Calculated properties

When Si5C3 (P-43m) is calculated with PET-OMat-S (machine-learned potential), the enthalpy of mixing ΔH$_{mix}$ with respect to pure Fd$\bar{3}$m carbon and Fd$\bar{3}$m silicon is 136.0 meV atom⁻¹.